Computed values

compound; symmetry; case; theory; mean atomic volume [Å3/atom]
mercury zinc telluride (HgZn4Te5); R3m; uniaxially strained by +1.5% along [1-100]; PBEsol; 29.3